Q: What does LDA (VWN) give for Li2RuZr3 (P4/mmm, No. 123)?
A: The N(E) within ~0.4 eV of EF is 1.020 states/eV per atom.